First-principles data

compound  case  method  remark  result
aqueous cleavage of the Zn-O bond of Zn(OH)(H2O)2-OZn(OH)(H2O)2 (a cluster model of an oxide of In, Ga, Zn or Sn, such as IGZO or ITO) by HF2⁻ with NH4⁺  3 further explicit waters, etchant at 1 mol/L, its parts already together, a path on which the metal first binds the new group  r2SCAN-D4/SMD//B3LYP-D4  this method missed its lab check; includes the metal's uptake of water; the metal may hold too few waters; forms with a further bridge, which can be much lower, were left out  complexation free energy at 25 °C (reactant complex minus separated reactants) -42.8 kJ mol⁻¹; ΔG‡(TS1) vs. separated reactants (Zn–F formation, 25 °C) -28.3 kJ mol⁻¹; ΔG(separated reactants → intermediate) at 25 °C, with the bond still intact and a new ligand other than water on the metal -50.3 kJ mol⁻¹; relative free energy of TS2 at 25 °C (Zn-O cleavage, separated reactants taken as zero) -13.8 kJ mol⁻¹; product-complex free energy at 25 °C, referenced to the free reactants -30.9 kJ mol⁻¹
aqueous cleavage of the Si-C bond of Si(OH)3-CH=CH2 (a cluster model of a low-k film, as made or after a plasma) by acid hydrolysis with H3O⁺  3 further explicit waters, etchant at 1 mol/L, direct path with no adduct  r2SCAN-D4/SMD//B3LYP-D4  this method missed its lab check; probably too high, as the hydronium must stay beside the bond  complexation free energy at 25 °C (reactant complex minus separated reactants) 21.0 kJ mol⁻¹; free energy of activation for step 1 (hydrogen transfer) relative to the separate reactants at 25 °C 116.5 kJ mol⁻¹; ΔG of the pre-cleavage intermediate measured from the separated reactants at 25 °C 79.5 kJ mol⁻¹; Gibbs energy of the second transition state relative to the separated reactants (Si-O forms and Si-C breaks, 25 °C) 88.5 kJ/mol; product-complex free energy at 25 °C, referenced to the free reactants -61.2 kJ mol⁻¹
cleavage of the Si–N bond of the silicon nitride cluster model Si(NH2)3-NHSi(OH)3 by HF in aqueous solution  3 further explicit waters, etchant at 1 mol/L, associative path  ωB97M-V/C-PCM//B3LYP-D4  this method missed its lab check  complexation free energy at 25 °C (reactant complex minus separated reactants) -6.6 kJ mol⁻¹; ΔG‡(TS1) vs. separated reactants (Si–F formation, 25 °C) 8.3 kJ mol⁻¹; ΔG for forming the first intermediate, an adduct, from the separate reactants at 25 °C -45.4 kJ mol⁻¹; relative Gibbs energy of TS2 (hydrogen transfer, 25 °C, separated reactants as zero) -6.0 kJ mol⁻¹; Gibbs free energy of the second intermediate (adduct) relative to the separated reactants at 25 °C -23.9 kJ mol⁻¹; Gibbs energy ΔG of transition state 3 (hydrogen transfer step) with respect to infinitely separated reactants at 25 °C -5.7 kJ mol⁻¹
Ge-H cleavage reaction between the HF2⁻ anion and SiGe in aqueous media (cluster model: GeH(SiH3)2-H)  3 further explicit waters, etchant at 1 mol/L, direct path with no adduct  PBE0-D3(BJ)/SMD//B3LYP-D4  this method missed its lab check  complexation free energy at 25 °C (reactant complex minus separated reactants) 26.3 kJ mol⁻¹; Gibbs energy of the transition state relative to the separated reactants (2 Ge-F bonds form, Ge-H breaks and H transfer, 25 °C) 136.6 kJ/mol; product-complex free energy at 25 °C, referenced to the free reactants 41.6 kJ mol⁻¹